DFT results

1. Cl-doped Σ9 (114)[1$\bar{1}$0] symmetric tilt grain boundary of fcc Cu, solute concentration at the boundary of 1 atom/1.08 nm²: r2SCAN (remark: this method missed its lab check) minimum segregation energy over all sites, relative to a substitutional site in bulk Cu (negative if bound) -0.56 eV
2. Co segregated to the coincidence interface between Cu(111) and N-terminated wurtzite AlN(000$\bar{1}$), one solute per 0.72 nm² of interface, lattice-matched at 13:9 surface cells with a 13.9° twist, mismatch strain of -2.2% and -2.2% taken up by AlN: RPBE (remark: not checked against measurements; an idealized interface, with no sites tried inside the AlN) minimum segregation energy over all sites, relative to a substitutional site in bulk Cu (negative if bound) -0.06 eV
3. silver at the coincidence-lattice interface of copper (111) with the nitrogen-terminated (0001) face of WC-type TaN, one solute per 0.66 nm² of interface, lattice-matched at 4:3 surface cells with a 30° twist, mismatch strain of -0.6% and -0.6% taken up by TaN: RPBE (remark: not checked against measurements; an idealized interface, with no sites tried inside the TaN) minimum segregation energy over all sites, relative to a substitutional site in bulk Cu (negative if bound) -0.09 eV
4. Au segregant at the N-terminated Cu(111)/TiN(111) coincidence interface, one solute per 0.66 nm² of interface, lattice-matched at 4:3 surface cells with a 30° twist, mismatch strain of -2.4% and -2.4% taken up by TiN: RPBE (remark: not checked against measurements; an idealized interface, with no sites tried inside the TiN) minimum segregation energy over all sites, relative to a substitutional site in bulk Cu (negative if bound) -0.05 eV
5. S at the coincidence interface of Cu(111) with two sheets of graphene, one solute atom per 0.66 nm², matched at 12:13 surface cells, rotated by 16.1°, graphene strained by -1.5% and -1.5%: RPBE+D4 (remark: not checked against measurements; an idealized interface, with no sites tried inside the graphene) minimum segregation energy over all sites, relative to a substitutional site in bulk Cu (negative if bound) -1.45 eV
6. Ti at the coincidence interface of Cu(111) with Si-terminated 3C-SiC(111), substituting for Cu 1.0 Å from the interface plane, one solute atom per 0.72 nm², matched at 13:9 surface cells, rotated by 13.9°, SiC strained by -1.4% and -1.4%: r2SCAN (remark: not checked against measurements; an idealized interface, with no sites tried inside the SiC) segregation energy relative to a substitutional site in bulk Cu (negative = favorable segregation) -0.95 eV
7. Zr at the coincidence interface of Cu(111) with O-terminated α-quartz SiO2(0001), one solute atom per 0.66 nm², matched at 4:1 surface cells, rotated by 0°, SiO2 strained by 2.8% and 2.8%: RPBE (remark: not checked against measurements; an idealized interface, with no sites tried inside the SiO2) minimum segregation energy over all sites, relative to a substitutional site in bulk Cu (negative if bound) -3.90 eV
8. Ru at the coincidence interface of Cu(111) with Ru(0001), substituting on the most open Cu site, one solute atom per 0.72 nm², matched at 13:12 surface cells, rotated by 16.1°, Ru strained by -2.7% and -2.7%: r2SCAN (remark: not checked against measurements; an idealized interface, with no sites tried inside the Ru) segregation energy relative to a substitutional site in bulk Cu (negative = favorable segregation) -0.35 eV
9. Sn solute atom at a CSL interface of Cu(111) and Ti(0001), substituting on the most open Cu site, one solute atom per 0.66 nm², matched at 4:3 surface cells, rotated by 30°, Ti strained by -0.6% and -0.6%: r2SCAN (remark: not checked against measurements; an idealized interface, with no sites tried inside the Ti) segregation energy relative to a substitutional site in bulk Cu (negative = favorable segregation) -0.25 eV